Calculated properties

Task: estimate the r²SCAN result for KNaTe (space group Pnma, orthorhombic).
Answer: r2SCAN high-frequency relative permittivity 4.00

Task: estimate the r2SCAN+rVV10 result for Ta₂CSeS (space group P321, trigonal).
Answer: decomposition energy (negative if stable) 10 meV/atom, cohesion energy 7.03 eV/atom and total DOS at the Fermi energy 0.03 per eV per atom

Q: What does r²SCAN give for an interstitial N atom in LiSc₅Al₂ (space group P4/mmm, tetragonal)?
A: The change in total cell magnetisation on addition of one nitrogen atom is 1.91 μ_B.

Task: estimate the r²SCAN result for KPd4As2 (space group R-3m).
Answer: crystal density 7.27 g/cc, decomposition energy (negative if stable) 36 meV/atom, cohesion energy 3.70 eV/atom and total DOS at the Fermi energy 0.56 per eV per atom